Computed values

1. HfZr2B6 (P6/mmm): DFT (r2SCAN) total magnetic moment per atom 0.0 μ_B/atom
2. monoclinic SnTiO3 (C2/m): DFT (PBE) theoretical minimum direct band gap 2.06 eV
3. tetragonal Ti3Rb4F13 (I-4): r2SCAN+U crystallographic density Dx 3.55 g cm⁻³, E_compound − E_competing phases 39 meV per atom
4. orthorhombic CrInO3 (Pnma): DFT (r2SCAN) total magnetic moment per atom 0.0 μ_B/atom
5. tetragonal Mo2EuSi2C (P4/mmm): DFT (r2SCAN) maximum atomic magnetic moment μ_max 6.57 Bohr magnetons, magnetic polarization J 0.79 T, magnitude of the spin polarization at the Fermi level 9 %, energy advantage of parallel spin alignment over the best alternative arrangement 2 meV per magnetic atom
6. monoclinic WMnMg2O6 (P2_1/c): r2SCAN+U crystallographic density Dx 5.95 g cm⁻³, E_compound − E_competing phases 70 meV per atom
7. Ti2NbZnAl6 (Cmmm), no spin: DFT (r2SCAN) bulk modulus K 124 GPa
8. monoclinic Mo2SnPbS6 (P2): r2SCAN+rVV10 ΔEf -0.8 eV/atom